First-principles data

YbMn2Sb2 (P-3m1) | PBE (remark: doubtful) | density of states within about 0.2 eV of the Fermi energy 0.888 states/eV per atom
ScY (P-6m2) | SCAN | density of states within about 0.2 eV of the Fermi energy 1.711 states/eV per atom | average band velocity magnitude at EF 2.835 10⁵ m/s
1T-PdTe2, at a pressure of 1 GPa | MS2 | density of states within about 0.2 eV of the Fermi energy 0.479 states/eV per atom
C1 N2 Nb1 Ta2 (Pm, monoclinic) | LDA | density of states within about 0.2 eV of the Fermi energy 0.223 states/eV per atom
Mg1 O3 Os1 (R-3, rhombohedral) | LAK | density of states within about 0.2 eV of the Fermi energy 0.568 states/eV per atom
Sn1 Ti1 (P6_3/mmc, hexagonal) | PBEsol | density of states within about 0.2 eV of the Fermi energy 0.421 states/eV per atom | average band velocity magnitude at EF 2.718 10⁵ m/s
Be2 C1 Li2 Te1 (P4mm, tetragonal) | PBE+D3 | density of states within about 0.2 eV of the Fermi energy 0.166 states/eV per atom
Ag1 C2 Zn1 Zr1 (I-4m2, tetragonal), (001) biaxial strain, ε∥ = -2.4%, ε⊥ = 0 | r²SCAN | density of states within about 0.2 eV of the Fermi energy 0.404 states/eV per atom | E(ε) − E(0) 17.32 meV per atom | average of the two in-plane principal stresses (tension taken as positive) -6.465 GPa
full-Heusler MnNi2Sn | PBE | density of states within about 0.2 eV of the Fermi energy 0.651 states/eV per atom | average band velocity magnitude at EF 4.493 10⁵ m/s | DOS spin polarization near EF -26.23 % | polycrystalline shear modulus in the Voigt-Reuss-Hill approximation 37.76 GPa | VRH Young's modulus 104.0 GPa | elastic constant C11 155.7 GPa
hexagonal close-packed Mg, at a pressure of 1 GPa | RPBE | density of states within about 0.2 eV of the Fermi energy 0.429 states/eV per atom | direction-averaged ωp 7.586 eV | bare in-plane plasma frequency ωp,ab 7.400 eV | ωp ∥ c 7.944 eV | bulk resistivity × MFP, directional mean 9.762 10⁻¹⁶ Ω m² | (ρλ)_ab 10.05 10⁻¹⁶ Ω m²
CoPtAl2 (P4/mmm) | PBEsol | density of states within about 0.2 eV of the Fermi energy 0.360 states/eV per atom | average band velocity magnitude at EF 5.732 10⁵ m/s | DOS spin polarization near EF 12.11 % | highest spin moment of any atom 0.749 Bohr magnetons
B2 MgY | PBEsol | density of states within about 0.2 eV of the Fermi energy 1.248 states/eV per atom | average band velocity magnitude at EF 2.860 10⁵ m/s | direction-averaged ωp 3.784 eV | bulk resistivity × MFP, directional mean 11.22 10⁻¹⁶ Ω m²
Sn1 Te4 Ti1 (P3m1, trigonal) | r2SCAN+rVV10 | density of states within about 0.2 eV of the Fermi energy 0.420 states/eV per atom
ordered CdS0.25Se0.5Te0.25 (C2/m, monoclinic) | RPBE | density of states within about 0.2 eV of the Fermi energy 0.120 states/eV per atom
In3 O6 Ti1 (R3, rhombohedral) | PBEsol | density of states within about 0.2 eV of the Fermi energy 0.318 states/eV per atom | DOS spin polarization near EF 46.81 % | highest spin moment of any atom 0.272 Bohr magnetons
NbOS (Pmn21) | vdW-DF | density of states within about 0.2 eV of the Fermi energy 0.487 states/eV per atom